formula, system, method, remark, lg(r/s⁻¹) per vacant site for reaction from the gas phase at 100 °C and 1 Torr, lg(r/s⁻¹) per vacant site for reaction from the gas phase at 200 °C and 1 Torr, lg(r/s⁻¹) per vacant site for reaction from the gas phase at 300 °C and 1 Torr, lg(r/s⁻¹) per vacant site for reaction from the gas phase at 400 °C and 1 Torr, "log10 surface reaction rate constant (s⁻¹, from the adsorbed state, 100 °C)", "log10 surface reaction rate constant (s⁻¹, from the adsorbed state, 200 °C)"
"SiO2(101) in the α-cristobalite structure, with 2.4 trimethylsilyl ether (OSiMe3) groups and 2.4 OH per nm²", "reaction O-H* + WF6 → O-WF5* + HF (first ligand exchange), 1.63 nm² cell", transition-state theory on HSE06-D3(BJ)//r²SCAN+rVV10, r2SCAN+rVV10 missed its lab check on barriers, -9.6, -7.5, -6.1, -5.1, -2.8, 0.2